DFT results

r²SCAN run on W2Re3Co3B4 [Pm] finished: ΔHf = -0.15 eV per atom